Relaxed structures from a DFT study of the reaction Si-H* + Fe(iPr-amd)2 → Si-Fe(iPr-amd)* + HiPr-amd (ligand exchange on a hydrogen-ended surface; iPr-amd = N,N'-diisopropylacetamidinato) on Si(100)-(2×1), with one H on each dimer atom

They can include metastable forms and reference structures, such as a clean host or a free molecule. Learned potentials proposed many of the starting structures, and made any amorphous part.

A slab (C8FeH40N2Si56, net moment 4 μB), relaxed in r2SCAN+rVV10 with the first 32 atoms held:
107
Lattice="10.8715 0 0 0 10.8715 0 0 0 30" pbc="T T F"
H 0.806 0.806 6.006
H 6.239 0.804 6
H 1.912 1.912 6.006
H 7.35 1.914 6
H 3.524 3.524 6.006
H 8.957 3.522 6
H 4.63 4.63 6.006
H 10.068 4.632 6
H 0.804 6.239 6
H 6.242 6.242 6.006
H 7.348 7.348 6.006
H 1.914 7.35 6
H 3.522 8.957 6
H 8.959 8.959 6.006
H 4.632 10.068 6
H 10.066 10.066 6.006
Si 0 0 6.928
Si 5.436 0 6.928
Si 2.718 2.718 6.928
Si 8.154 2.718 6.928
Si 0 5.436 6.928
Si 5.436 5.436 6.928
Si 2.718 8.154 6.928
Si 8.154 8.154 6.928
Si 4.077 1.359 8.287
Si 9.513 1.359 8.287
Si 1.359 4.077 8.287
Si 6.795 4.077 8.287
Si 4.077 6.795 8.287
Si 9.513 6.795 8.287
Si 1.359 9.513 8.287
Si 6.795 9.513 8.287
Si 8.13 0.025 9.643
Si 5.46 2.694 9.642
Si 10.85 2.74 9.645
Si 8.179 5.409 9.644
Si 2.694 5.46 9.643
Si 0.022 8.133 9.642
Si 5.412 8.176 9.644
Si 2.742 10.848 9.645
Si 1.359 1.358 10.92
Si 4.076 4.075 10.915
Si 6.796 6.792 10.915
Si 9.513 9.516 10.915
Si 6.795 1.361 11.085
Si 9.513 4.073 11.088
Si 1.356 6.796 11.082
Si 4.078 9.513 11.087
Si 10.868 0.003 12.236
Si 2.719 2.718 12.233
Si 5.436 5.432 12.23
Si 8.151 8.159 12.224
Si 8.158 2.711 12.493
Si 10.869 5.439 12.484
Si 2.71 8.157 12.484
Si 5.442 10.87 12.487
Si 9.576 1.259 13.737
Si 4.002 1.433 13.724
Si 1.435 4.003 13.723
Si 6.719 4.151 13.727
Si 4.148 6.718 13.715
Si 9.435 6.885 13.716
Si 6.898 9.455 13.723
Si 1.271 9.588 13.73
Si 2.209 0.507 14.939
Si 0.504 2.208 14.93
Si 4.927 3.224 14.943
Si 3.226 4.93 14.941
Si 7.639 5.96 14.922
Si 5.937 7.664 14.912
Si 10.337 8.682 14.947
Si 8.63 10.395 15.036
H 2.583 0.138 16.339
H 0.149 2.586 16.333
H 5.298 2.84 16.341
H 2.852 5.311 16.338
H 8.019 5.606 16.32
H 5.554 8.038 16.309
H 10.748 8.257 16.321
H 8.845 3.218 17.259
Fe 8.013 10.865 17.305
H 7.451 7.571 17.831
H 7.246 3.611 17.904
C 8.305 3.538 18.155
H 8.669 4.529 18.427
H 5.257 8.614 18.67
N 8.071 1.242 18.85
H 10.607 2.168 18.828
C 7.795 7.552 18.867
H 8.885 7.615 18.862
N 7.577 9.954 19.005
C 8.534 2.546 19.284
H 7.498 6.596 19.303
C 7.182 8.711 19.639
C 7.793 0.222 19.664
C 10.009 2.495 19.681
C 5.659 8.595 19.685
H 10.362 3.481 19.992
H 7.944 2.877 20.151
H 5.354 7.66 20.159
H 5.214 9.425 20.237
H 10.176 1.794 20.501
H 7.569 8.686 20.667
C 7.741 0.321 21.159
H 7.804 1.352 21.495
H 6.819 10.75 21.538
H 8.573 10.635 21.596

A slab (C8FeH40N2Si56, net moment 4 μB), relaxed in r2SCAN+rVV10 with the first 32 atoms held:
107
Lattice="10.8715 0 0 0 10.8715 0 0 0 30" pbc="T T F"
H 0.806 0.806 6.006
H 6.239 0.804 6
H 1.912 1.912 6.006
H 7.35 1.914 6
H 3.524 3.524 6.006
H 8.957 3.522 6
H 4.63 4.63 6.006
H 10.068 4.632 6
H 0.804 6.239 6
H 6.242 6.242 6.006
H 7.348 7.348 6.006
H 1.914 7.35 6
H 3.522 8.957 6
H 8.959 8.959 6.006
H 4.632 10.068 6
H 10.066 10.066 6.006
Si 0 0 6.928
Si 5.436 0 6.928
Si 2.718 2.718 6.928
Si 8.154 2.718 6.928
Si 0 5.436 6.928
Si 5.436 5.436 6.928
Si 2.718 8.154 6.928
Si 8.154 8.154 6.928
Si 4.077 1.359 8.287
Si 9.513 1.359 8.287
Si 1.359 4.077 8.287
Si 6.795 4.077 8.287
Si 4.077 6.795 8.287
Si 9.513 6.795 8.287
Si 1.359 9.513 8.287
Si 6.795 9.513 8.287
Si 8.131 0.026 9.646
Si 5.461 2.693 9.645
Si 10.848 2.737 9.64
Si 8.175 5.412 9.645
Si 2.696 5.461 9.643
Si 0.02 8.135 9.645
Si 5.411 8.176 9.64
Si 2.747 10.846 9.645
Si 1.36 1.355 10.912
Si 4.081 4.08 10.915
Si 6.789 6.797 10.915
Si 9.513 9.519 10.924
Si 6.795 1.359 11.092
Si 9.507 4.064 11.08
Si 1.36 6.8 11.079
Si 4.089 9.514 11.088
Si 0.006 0.004 12.241
Si 2.714 2.722 12.219
Si 5.44 5.433 12.239
Si 8.13 8.172 12.227
Si 8.158 2.706 12.5
Si 10.866 5.431 12.46
Si 2.724 8.159 12.482
Si 5.448 10.868 12.503
Si 9.574 1.246 13.742
Si 3.992 1.44 13.711
Si 1.425 4.003 13.706
Si 6.719 4.148 13.741
Si 4.152 6.72 13.722
Si 9.419 6.863 13.671
Si 1.294 9.589 13.732
Si 6.893 9.448 13.769
Si 2.204 0.528 14.942
Si 0.492 2.22 14.926
Si 4.903 3.231 14.935
Si 3.206 4.936 14.929
Si 7.65 5.957 14.929
Si 5.937 7.648 14.946
Si 10.335 8.654 14.872
Si 8.655 10.371 15.056
H 10.68 8.176 16.245
H 2.609 0.198 16.343
H 0.146 2.624 16.324
H 5.23 2.846 16.339
H 2.825 5.308 16.328
H 8.071 5.622 16.323
H 5.561 8.002 16.35
H 8.147 2.702 16.547
H 1.843 8.994 17.106
Fe 9.356 10.607 17.331
C 7.812 2.833 17.579
H 7.332 3.809 17.661
H 7.066 2.063 17.791
H 0.904 7.977 18.205
C 1.697 8.726 18.152
H 9.74 3.443 18.27
N 9.501 1.36 18.44
H 2.62 8.274 18.522
N 0.119 10.576 18.509
C 8.972 2.708 18.551
H 1.714 2.004 18.677
C 10.729 0.985 18.802
H 2.174 10.649 18.929
C 1.34 9.937 18.994
C 0.88 1.918 19.378
H 0.469 2.908 19.549
C 8.51 2.987 19.981
H 8.115 4.001 20.065
H 1.281 1.534 20.316
H 7.721 2.283 20.255
H 0.36 8.777 20.525
C 1.159 9.518 20.455
H 9.325 2.874 20.698
H 2.077 9.075 20.845
H 0.887 10.362 21.091
